Simulation summary

r²SCAN on r²SCAN+rVV10 geometries predicts that a surface N atom (bonded to 6 Ti; 1.1 Å below the surface's top heavy atom; one of 12 alike) of bare TiN(111), ending in Ti has a Bader charge of N (ground state) of -1.89 e and a Bader charge of N (with the core hole, counting its charge) of -1.55 e.